Simulation summary

tetragonal Cs$_3$BiBr$_6$ (space group P4$_2$/m, No. 84) by r²SCAN+rVV10 → hole mass (in the ab plane) 22 m_e, hole mass (along c) 2.2 m_e
rhombohedral Tl$_6$TeO$_6$ (space group R$\bar{3}$, No. 148) by DFT-r2SCAN → hole mass (in the ab plane) 2.4 m_e, hole mass (along c) 1.4 m_e
trigonal LiCoRuF$_6$ (space group P$\bar{3}$1c, No. 163) by r²SCAN+U → hole mass (in the ab plane) 15 m_e
alpha-Na$_2$CuP$_2$O$_7$ by DFT-r2SCAN → hole mass (along a) 20 m_e
triclinic C$_{22}$H$_{18}$N$_4$O$_4$ (space group P$\bar{1}$, No. 2) by r²SCAN+rVV10 → hole mass (at 13° from c) 31 m_e, hole mass (at 13° from [110]) 38 m_e
Cs3ScNp2Se6 (space group C2/m) by r²SCAN+rVV10 → hole mass (along a) 0.56 m_e, hole mass (along b) 0.77 m_e, hole mass (normal to the ab plane) 9.8 m_e
Ba3InSe4Br (space group I4/mcm) by r²SCAN+rVV10 → hole mass (in the ab plane) 1.6 m_e, hole mass (along c) 0.42 m_e
C6H4BaN2O5 (space group P-1) by r²SCAN+rVV10 → hole mass (at 14° from a) 2.4 m_e, hole mass (at 16° from the normal to the ac plane) 4.8 m_e